When Sb2Te3 [Pnma] (+2.4% [001] uniaxial strain) is calculated with PBE+D3(BJ), the theoretical electronic band gap is 0.43 eV. Measurements on unstrained Sb2Te3 (tetradymite, R-3m) find a band gap of 0.3 eV (298 K).